Computed values

compound  symmetry  case  functional  remark  surface formation energy [J/m^2]
Rh5Co(10-10) surface  P-3m1, #164  d_slab = 9.2 Å  AM05  doubtful: it includes the strain energy of another functional's geometry  2.8